{"compound": "CsAg2TlSe2", "space_group": "P-3m1", "method": "LDA", "average volume per atom [Å³/atom]": 27}
{"compound": "Cd4GeSiO8", "space_group": "P2/m, No. 10", "system": "(010) in-plane biaxial strain of +1.6%", "method": "HSE06", "maximum first-shell bond length around silicon [angstrom]": 1.906}
{"compound": "AlCoSe3", "space_group": "Cmc21", "method": "PBEsol", "calculated electronic band gap [eV]": 0.0}
{"compound": "Pd2ZrMg", "space_group": "Cmmm, No. 65", "method": "PBEsol", "average volume per atom [Å³/atom]": 17}
{"compound": "Pd4Ru3Fe8Mn", "space_group": "P4mm, No. 99", "method": "PBEsol+SOC", "remark": "doubtful", "DOS within ~0.4 eV of EF [states/eV per atom]": 1.091, "largest on-site spin moment [μB]": 2.811, "largest absolute orbital contribution to an atom's magnetic moment [μB]": 0.069}
{"compound": "Ga4In3SbAs6", "space_group": "Cm, No. 8", "method": "r2SCAN-L", "remark": "doubtful: it includes the strain energy of another functional's geometry", "E_form [eV/atom]": -0.3}
{"compound": "HgPb5S6", "space_group": "C2/m, No. 12", "system": "(001) in-plane biaxial strain of -1.6%", "method": "HSE06", "average volume per atom [Å³/atom]": 25}
{"compound": "ScCoSiC", "space_group": "Pmc21", "method": "BEEF-vdW", "remark": "doubtful: it includes the strain energy of another functional's geometry", "E_form [eV/atom]": -0.1}